Simulation summary

crystal; symmetry; system; method; remark; result
zinc-blende InP; F-43m; +1% biaxial strain in the (001) plane; GFN1-xTB (tight binding); -; "strain energy 1.229 meV per atom; average in-plane normal stress (+ tensile, − compressive) 0.750 GPa"
RuCo; P3m1; under biaxial strain of +2% in the (0001) plane; MACE-MPA-0 (machine-learned potential); -; "strain energy 15.61 meV per atom; average in-plane normal stress (+ tensile, − compressive) 9.628 GPa"
Al3GaAs4; P-43m; under biaxial strain of +3% in the (111) plane; PBEsol+D3(BJ); doubtful: it includes the strain energy of another functional's geometry; strain energy 45.82 meV per atom
GaAl3N4; C2/m; under biaxial strain of +2% in the (001) plane; SevenNet-0+D3(BJ) (machine-learned potential); -; "strain energy 9.620 meV per atom; average in-plane normal stress (+ tensile, − compressive) 7.519 GPa"
Ga3AlSbPAs2; Pm; under biaxial strain of -0.75% in the (001) plane; GFN1-xTB (tight binding); -; "strain energy 1.027 meV per atom; average in-plane normal stress (+ tensile, − compressive) -0.908 GPa"
tetragonal SrTiO3; I4/mcm; -1.5% biaxial strain in the (001) plane; PBEsol; -; "strain energy 5.872 meV per atom; average in-plane normal stress (+ tensile, − compressive) -5.136 GPa"
Rb2MnSe2; Ibam; +3.6% shear deformation between [010] and [100]; PET-OMat-S (machine-learned potential); -; "strain energy 1.064 meV per atom; σ_shear 0.273 GPa"
SiGeO4; Cmmm; +3% uniaxial strain along [001]; rigid-ion Morse (force field); -; "strain energy 9.388 meV per atom; longitudinal stress in uniaxial tension (+) or compression (−) 11.02 GPa"
ScSbO4; Cmmm; +1.8% shear deformation between [001] and [010]; PET-OMat-S (machine-learned potential); -; "strain energy 0.905 meV per atom; σ_shear 1.311 GPa"
ZrTiNbN3; P3m1; +5.4% shear strain between [11-20] and [0001]; PET-OMat-S (machine-learned potential); -; "strain energy 16.90 meV per atom; σ_shear 9.191 GPa"
PdNi6; Immm; +0.8% biaxial strain in the (010) plane; PET-OMat-S (machine-learned potential); -; "strain energy 0.863 meV per atom; average in-plane normal stress (+ tensile, − compressive) 1.450 GPa"
Cu2CN2; I4/mmm; under biaxial strain of -2.25% in the (100) plane; vdW-DF-cx; -; "strain energy 3.951 meV per atom; average in-plane normal stress (+ tensile, − compressive) -2.663 GPa"